Computed values

## monoclinic ZrO2, defect pair of fluorine substituting for oxygen and titanium substituting for zirconium, net charge +1, at the O lattice position having 3 Zr atoms 2.05 to 2.16 Å away
r2SCAN results
remark: such values missed their lab check, which had only other elements
initial-state Zr 3d binding-energy shift from the perfect crystal (one atom 2.8 Å from the defect's centre): 0.36 eV
initial-state Zr 3d binding-energy shift from the perfect crystal (one atom 3.2 Å from the defect's centre): 0.44 eV
initial-state Zr 3d binding-energy shift from the perfect crystal (one atom 3.8 Å from the defect's centre): 0.30 eV
initial-state Zr 3d binding-energy shift from the perfect crystal (one atom 4.4 Å from the defect's centre): 0.07 eV